First-principles data

| compound | space group | system | method | remark | result | expt. |
|---|---|---|---|---|---|---|
| scheelite-type PbWO4 | - | - | r²SCAN | - | density 8.341 g/cm³; mean distance to the nearest neighbour 1.933 Å; lattice constant a 5.490 Å; lattice constant c 12.02 Å; mean distance from the Pb site to its 8 nearest neighbours 2.628 Å | density = 8.3 g/cm³ (scheelite, single crystal), a = 5.451, c = 12.034 Å (scheelite type) |
| Mo2S3Te | P-3m1, No. 164 | P3m1 ordering, 5% unlike pairs | rev-vdW-DF2 | - | volume 19.6 Å³ per atom | - |
| Cu5Co3 | P-6m2, No. 187 | 12 GPa | GGA-PBE | - | lattice constant a 3.946 Å; lattice constant c 6.939 Å; density 8.775 g/cm³; mean distance to the nearest neighbour 2.271 Å; shortest distance from Co to its first shell of neighbours 2.236 Å; longest distance from Co to its first shell of neighbours 2.564 Å | - |
| ZrTi3O8 | C222 | +1% uniaxial strain along [001] | GGA-PBE | - | lattice constant a 5.425 Å; lattice constant b 9.987 Å; lattice constant c 5.511 Å; density 4.035 g/cm³; mean distance to the nearest neighbour 1.960 Å; shortest distance from O to its first shell of neighbours 1.930 Å | - |
| WC-type NbN | - | +0.5% (0001) biaxial strain | GGA-PBE | - | strain normal to the (0001) plane -0.170 % | - |
| cubic BaZrO3 | Pm-3m, No. 221 | -1.5% (001) biaxial strain | DFT-LDA | - | lowest optical phonon at the zone centre (negative if imaginary) 90.41 cm⁻¹; mean electronic relative permittivity 4.932 | unstrained BaZrO3 (Pm-3m): electronic permittivity = 4 |
| Mo3ReS5Se3 | P3m1, No. 156 | under biaxial strain of +1.6% in the (0001) plane, other dimensions fixed | DFT-LDA | doubtful | density of states within about 0.4 eV of the Fermi level 0.248 states/eV per atom | - |
| K2TaSbO6 | P4/mmm, No. 123 | - | MACE-MPA-0 (machine-learned potential) | - | shear modulus (Hill average) 109.8 GPa; Young's modulus (Hill average) 266.9 GPa; Poisson's ratio (Hill average) 0.216; longitudinal speed of sound in a polycrystal 7.066 km/s; transverse speed of sound in a polycrystal 4.253 km/s; elastic Debye temperature 594.7 K | - |